PW91 gives monoclinic yttrium niobate in No. 4 (remark: doubtful: it includes the strain energy of another functional's geometry) a heat of formation of -3.12 eV atom⁻¹.
DFT-PBEsol gives rhombohedral CoGe₄Ni in No. 166 a heat of formation of -0.23 eV atom⁻¹.
TPSS gives Fe2Sb2PS in Pm a density of electronic states g(E) within roughly 0.4 eV on either side of the Fermi level of 0.331 states/eV per atom, a spin polarization near the Fermi level of 0.21 % and a maximum spin magnetic moment on a single atom of 0.650 μB.
DFT-PBEsol gives tetragonal AsCa₄OP in No. 123 (2:2 superlattice) a harmonic average of the effective mass of holes over crystal directions of 0.351 m_e.
PBE+D3(BJ) gives a nanosheet of silicon ditelluride (bilayer, 0° twist, Te atop Si) a WF of 4.79 eV.
PET-OMat-S (machine-learned potential) predicts that chalcopyrite silver indium telluride has a heat of formation of -0.30 eV atom⁻¹. Experiment gives AgInTe2 (I-42d) a formation enthalpy of -123 kJ/mol.
DFT-PBEsol predicts that orthorhombic B₄CoFe₂Ni in No. 26 (2:2 superlattice) has a volume per atom of 7.7 Å^3/atom.
PBE0 predicts that orthorhombic AlAsInP in No. 25 has a calculated energy gap of 2.27 eV.
DFT-PBEsol predicts that monoclinic PdSnTe₂ in No. 11 has a volume per atom of 27.0 Å^3/atom.
DFT-PBEsol gives LiScSeS in P-6m2 (3 + 3 superlattice) a density of 3.085 g cm⁻³, a mean nearest-neighbour distance of 2.516 angstrom, a unit-cell parameter a of 4.434 angstrom, a cell length c of 15.46 angstrom, an average distance between S and its 5 nearest neighbours of 2.534 angstrom and an average distance between Se and its 5 nearest neighbours of 2.599 angstrom.
PBE+D3 gives a nanosheet of GaSSbSe₂ (remark: doubtful) an electron affinity (EA) of 4.82 eV.
DFT-PBEsol predicts that trigonal Cr₂N₆NbTi₂V in No. 156 (1:1 superlattice) has a density of electronic states g(E) within roughly 0.4 eV on either side of the Fermi level of 0.562 states/eV per atom, a spin polarization near the Fermi level of 13.66 % and a maximum spin magnetic moment on a single atom of 2.193 μB.
SevenNet-l3i5 (machine-learned potential) gives CsSnClBr2 in Pmmm a volume per atom of 38.5 Å^3/atom.
PET-OMAD-S (machine-learned potential) predicts that trigonal BInN₂ in No. 156 has a volume per atom of 10.5 Å^3/atom.
DFT-PBE predicts that GaSbSe3 in Cc has a density of 4.848 g cm⁻³, a mean nearest-neighbour distance of 2.489 angstrom, a unit-cell parameter a of 11.19 angstrom, a lattice parameter b of 7.543 angstrom, a cell length c of 7.295 angstrom and an angle between the a and c axes of the conventional cell of 107.6 °.
DFT-PBE predicts that hexagonal AgCo₃ in No. 194 (remark: doubtful) has a density of electronic states g(E) within roughly 0.4 eV on either side of the Fermi level of 1.142 states/eV per atom and a spin polarization near the Fermi level of -74.13 %.
DFT-PBEsol gives Fe4MnPtPd2 in Pmmm (2 + 2 superlattice) a volume per atom of 12.8 Å^3/atom.
MACE-MPA-0 (machine-learned potential) gives tetragonal AgCuSn in No. 139 a volume per atom of 18.9 Å^3/atom.
DFT-PBE predicts that a nanosheet of titanium diselenide (double layer, interlayer rotation 180°, Se–Se eclipsed across the interface) has an IP of 5.95 eV.
SevenNet-0 (machine-learned potential) gives trigonal Al₂In₂NPSb₂ in No. 156 (1:1 superlattice) a modulus of rigidity (Hill average) of 10.35 GPa, a modulus of elasticity (Hill average) of 29.09 GPa, a C11 of 63.91 GPa, a C12 of 50.71 GPa, a C13 of 36.06 GPa and a C33 of 86.45 GPa.
DFT (LDA) gives a nanosheet of cobalt ditelluride (bilayer, 0° twist, Te atop Co) a density of electronic states g(E) within roughly 0.2 eV on either side of the Fermi level of 0.531 states/eV per atom and a bilayer E_bind per unit area of 0.495 J/m².
HSE06@PBE predicts that a nanosheet of calcium chloride (untwisted bilayer, Cl over a subsurface Cl site of the other layer) has a calculated direct gap Eg,dir of 7.296 eV.
DFT (LDA) predicts that orthorhombic Cd₂SSe₂Sn₂Te in No. 25 (2:2 superlattice) has a volume per atom of 24.3 Å^3/atom.
MACE-MPA-0 (machine-learned potential) gives monoclinic P₂PbSn in No. 13 (2:2 superlattice) a bulk modulus B of 38 GPa.